We ran DFT-PBEsol on ordered Sn0.125Si0.375Ge0.5 (space group No. 215) and found that its volume is 22.9 Å³ per atom.